First-principles data

* sinoite (disilicon dinitride oxide), defect pair of fluorine replacing oxygen and antisite oxygen on the nitrogen sublattice: HSE06 binding energy of the complex for (F_O–O_N)²⁺ formed from F_O⁺ + O_N⁺ (positive = bound) -0.60 eV, binding energy of the complex for (F_O–O_N)⁰ formed from F_O⁻ + O_N⁺ (positive = bound) 1.99 eV, binding energy of the complex for (F_O–O_N)²⁻ formed from F_O⁻ + O_N⁻ (positive = bound) 0.41 eV
* C20H12FeN8Pd(001) surface in P-1, terminated by C2N2 over FePd, from the bulk band edges: HSE06 E_vac − E_CBM 3.64 eV